Q: What does HSE give for Au substituting for Cd in CdInPS (R3m) (1 in 7) (remark: doubtful)?
A: The total spin magnetic moment of the cell is 0.250 Bohr magnetons and the maximum local spin moment is 0.023 Bohr magnetons.

Task: estimate the HLE17 result for a K atom occupying a Sr lattice site (K(Sr)) in SrO2 (Cmcm) (site fraction 1/12).
Answer: total spin magnetic moment of the cell 1.007 Bohr magnetons and maximum local spin moment 0.220 Bohr magnetons

Q: What does MS1 give for a neutral Ni vacancy in NiMn2O4 (Imma) (28-atom cell)?
A: The total spin magnetic moment of the cell is 0.000 Bohr magnetons and the maximum local spin moment is 4.204 Bohr magnetons.

Q: What does r²SCAN give for a neutral vacant Na site (Va(Na)) in CsNa2Bi (R-3m) (32 atoms/cell) (remark: doubtful: the moment doesn't fit the electron count, so bands are partly filled on this k-mesh)?
A: The total spin magnetic moment of the cell is 0.779 Bohr magnetons and the maximum local spin moment is 0.162 Bohr magnetons.

Q: What does BEEF-vdW give for neutral interstitial Mn (Mn(i)) in CaMnF6 (P312) (24 atoms/cell)?
A: The total spin magnetic moment of the cell is 16 Bohr magnetons and the maximum local spin moment is 4.287 Bohr magnetons.

Q: What does BLYP give for a Br atom occupying an O lattice site (Br(O)) in alpha-TeO2 (P4_12_12) (site fraction 1/16)?
A: The total spin magnetic moment of the cell is 1 Bohr magnetons and the maximum local spin moment is 0.369 Bohr magnetons.

Q: What does mBEEF give for a neutral Li-on-Te antisite in Li3HTeO4 (P21/m) (36-atom cell)?
A: The total spin magnetic moment of the cell is 3 Bohr magnetons and the maximum local spin moment is 0.882 Bohr magnetons.

Q: What does r2SCAN+D4 give for an Au atom occupying a Mg lattice site (Au(Mg)) in Mg6SiO8 (Fm-3m) (site fraction 1/12) (remark: doubtful)?
A: The total spin magnetic moment of the cell is 0.500 Bohr magnetons and the maximum local spin moment is 0.269 Bohr magnetons.

Task: estimate the GGA-PBEsol result for a neutral vacant Si site (Va(Si)) (site 2 of 2) in SnSi6C7 (R3) (28 atoms/cell).
Answer: total spin magnetic moment of the cell 2 Bohr magnetons and maximum local spin moment 0.404 Bohr magnetons

Task: estimate the vdW-DF2 result for a P atom occupying a Se lattice site (P(Se)) in Cs2CaSe2 (C2/c) (site fraction 1/12).
Answer: total spin magnetic moment of the cell 1.001 Bohr magnetons and maximum local spin moment 0.316 Bohr magnetons

Task: estimate the r²SCAN result for a Bi atom occupying a Sn lattice site (Bi(Sn)) (next to 4 S and 2 Te) in a sheet of Sn2S3Te (site fraction 1/12) (remark: doubtful).
Answer: total spin magnetic moment of the cell 0.500 Bohr magnetons and maximum local spin moment 0.081 Bohr magnetons

Task: estimate the GGA-PBEsol result for a Pb atom occupying a Na lattice site (Pb(Na)) in CsRbNa2Se2 (P4mm) (site fraction 1/8).
Answer: total spin magnetic moment of the cell 1 Bohr magnetons and maximum local spin moment 0.229 Bohr magnetons

Q: What does RS-DDH give for a neutral vacant Sc site (Va(Sc)) (site 3 of 4) in Sc5Al3N8 (P4mm) (32 atoms/cell) (remark: doubtful)?
A: The total spin magnetic moment of the cell is 0.250 Bohr magnetons and the maximum local spin moment is 0.120 Bohr magnetons.

Task: estimate the N12 result for an Ir atom occupying a Zn lattice site (Ir(Zn)) in ZnWO4 (P2/c) (site fraction 1/4) (remark: doubtful).
Answer: total spin magnetic moment of the cell 0.004 Bohr magnetons and maximum local spin moment 0.001 Bohr magnetons

Task: estimate the GGA-PBEsol result for a neutral H interstitial in SrGeP2O8 (C2/c) (48-atom cell).
Answer: total spin magnetic moment of the cell 1 Bohr magnetons and maximum local spin moment 0.245 Bohr magnetons

Q: What does GGA-PBEsol give for a neutral Br vacancy (next to 3 Cs and 3 K) in CsK2Br3 (P-3m1) (24-atom cell) (remark: doubtful: the moment doesn't fit the electron count, so bands are partly filled on this k-mesh)?
A: The total spin magnetic moment of the cell is 0.889 Bohr magnetons and the maximum local spin moment is 0.024 Bohr magnetons.

Task: estimate the MS0 result for a vanadium atom occupying a Cd lattice site (site 1 of 3) in Mg3Cd3Se2Te4 (P3m1) (site fraction 1/9).
Answer: total spin magnetic moment of the cell 3 Bohr magnetons and maximum local spin moment 2.530 Bohr magnetons

Task: estimate the rMS-RPBEl result for a neutral vacant N site (Va(N)) (site 7 of 7) in Ga4Al4N7P (Cm) (32 atoms/cell).
Answer: total spin magnetic moment of the cell 0.936 Bohr magnetons and maximum local spin moment 0.092 Bohr magnetons

Task: estimate the GGA-PBEsol result for a Na atom occupying a Ca lattice site (Na(Ca)) in Sr4CaO5 (I4/m) (site fraction 1/4) (remark: doubtful: the moment doesn't fit the electron count, so bands are partly filled on this k-mesh).
Answer: total spin magnetic moment of the cell 0.731 Bohr magnetons and maximum local spin moment 0.063 Bohr magnetons

Q: What does rMS-RPBEl give for a Cu atom occupying a Mg lattice site (Cu(Mg)) (site 2 of 2) in Mg2Cd2HgS5 (P1) (site fraction 1/6)?
A: The total spin magnetic moment of the cell is 0.998 Bohr magnetons and the maximum local spin moment is 0.408 Bohr magnetons.

Q: What does DFT-LDA give for a P atom occupying a Se lattice site (P(Se)) (site 2 of 2) in Sn4PtS8Se2 (Cm) (site fraction 1/4)?
A: The total spin magnetic moment of the cell is 0.984 Bohr magnetons and the maximum local spin moment is 0.176 Bohr magnetons.

Task: estimate the GGA-PBEsol result for a neutral vacant As site (Va(As)) (site 1 of 4) in InAl5As6 (R3) (24 atoms/cell) (remark: doubtful).
Answer: total spin magnetic moment of the cell 0.349 Bohr magnetons and maximum local spin moment 0.019 Bohr magnetons

Q: What does PBEsol+U give for a neutral F vacancy in YCuF6 (R-3) (32-atom cell)?
A: The total spin magnetic moment of the cell is 7 Bohr magnetons and the maximum local spin moment is 1.145 Bohr magnetons.

Task: estimate the r²SCAN result for a neutral Bi vacancy in Mg2AlBiO6 (R3) (40-atom cell).
Answer: total spin magnetic moment of the cell 5 Bohr magnetons and maximum local spin moment 0.705 Bohr magnetons

Q: What does GGA-PBEsol give for Cd substituting for Al (site 6 of 7) in InAl7P2As6 (Pm) (1 in 14) (remark: doubtful: the moment doesn't fit the electron count, so bands are partly filled on this k-mesh)?
A: The total spin magnetic moment of the cell is 0.555 Bohr magnetons and the maximum local spin moment is 0.078 Bohr magnetons.

Task: estimate the TM result for a Ni atom occupying a B lattice site (Ni(B)) in Ca2BN2F (Pnma) (site fraction 1/8).
Answer: total spin magnetic moment of the cell 1 Bohr magnetons and maximum local spin moment 0.515 Bohr magnetons

Q: What does r²SCAN give for a Cl atom occupying a S lattice site (Cl(S)) (4-fold site) in Ba2Cu3VS6 (C2/c) (site fraction 1/12)?
A: The total spin magnetic moment of the cell is 1 Bohr magnetons and the maximum local spin moment is 1.029 Bohr magnetons.

Q: What does r2SCAN+D3(BJ)-ATM give for a neutral vacant Sc site (Va(Sc)) (site 1 of 4) in Sc4Al3N7 (Cm) (42 atoms/cell) (remark: doubtful)?
A: The total spin magnetic moment of the cell is 1.05 Bohr magnetons.

Q: What does BEEF-vdW give for a neutral vacant O site (Va(O)) (3-fold site) in ScHf2NbO8 (I-4) (24 atoms/cell) (remark: doubtful: a missing or small moment may come from starting with too little spin, or none)?
A: The total spin magnetic moment of the cell is 0.000 Bohr magnetons and the maximum local spin moment is 0.001 Bohr magnetons.

Task: estimate the r²SCAN result for a neutral vacant Ti site (Va(Ti)) in TiMnO4 (Cccm) (36 atoms/cell).
Answer: total spin magnetic moment of the cell 14 Bohr magnetons and maximum local spin moment 2.595 Bohr magnetons

Task: estimate the mBEEF result for a Cd atom occupying a Nb lattice site (Cd(Nb)) in fergusonite YNbO4 (site fraction 1/4).
Answer: total spin magnetic moment of the cell 3 Bohr magnetons and maximum local spin moment 0.479 Bohr magnetons

Task: estimate the N12 result for a P atom occupying a S lattice site (P(S)) (site 3 of 4) in WSnS4 (P-3m1) (site fraction 1/24) (remark: doubtful).
Answer: total spin magnetic moment of the cell 0.106 Bohr magnetons and maximum local spin moment 0.016 Bohr magnetons